DFT results

polar orthorhombic (Pca21) HfO2 ((111) film at -1% biaxial strain, uniform polarization reversal with the polar and spacer layers swapping roles) was studied in r²SCAN (remark: not checked against measurements), where its Ps along c (ΔP/2) equals 54.2 μC cm⁻².
Within r2SCAN+rVV10, w-AlN:Y with Y at 16.7% of cation sites (+3% biaxially strained (0001) film, disorder represented by a single Al₄₀Y₈N₄₈ SQS, concerted polarization flip through the flat-layered hexagonal structure) is found to have a Ps along c (ΔP/2) of 104.6 μC cm⁻², a mean anion displacement between the two polarization states, relative to the cations of 1.007 Å and an effective anion charge averaged over the switching path of -3.06 e.